Computed values

crystal & space group & functional & DOS effective mass m$_{d}$* of the conduction band [m_e] & N$_{C}$ (300 K) [cm^-3] & ΔE to next CB [eV] & hole effective mass m$_{h}$* [m_e] & m*$_{DOS}$,h [m_e] & effective density of states at the valence band edge at 300 K [cm^-3] \\
\hline
Pr3NbO4Cl6 & P63/m & r2SCAN & 4.2 & 2.1e+20 & 0.00 & 4.2 & 5.6 & 3.4e+20 \\